Simulation summary

Crystal & Symmetry & Case & Functional & Remark & Mean electron mass [m_e] \\
\hline
tetragonal calcium manganate & - & - & DFT (PBE) & doubtful & 0.37 \\
rutile germania & - & -0.5% (001) biaxial strain & DFT (PBEsol) & - & 0.23 \\
GaS & - & sheet & DFT (PBEsol) & - & 0.51 \\
In5AlP6 & Cm, monoclinic & - & DFT (PBE) & - & 0.07 \\